Calculated properties

Task: estimate the HSE06 result for a (001) slab of Tl2WCl4Br2 (C2/m) (thickness t = 11.4 Å) (remark: doubtful).
Answer: conduction band minimum below the vacuum level 4.62 eV